Formula, Symmetry, System, Method, Remark, E_surf [J/m^2]
YBiO4, C2/c, "(010) face, 5.5-Å-thick slab", vdW-DF-C09, doubtful: it includes the strain energy of another functional's geometry, 1.67
ZnGa4Al5, P2/m, "(110) face, 6.1-Å-thick slab", HSEsol, doubtful: it includes the strain energy of another functional's geometry, 0.84